Simulation summary

compound  symmetry  method  charge neutrality level (CNL) measured from the top of the valence band [eV]
Se7 Te1 Zn8  #115  an estimate of the branch point (r2SCAN)  1.13
Zn3TeSe2  Cc  an estimate of the branch point (r2SCAN)  1.02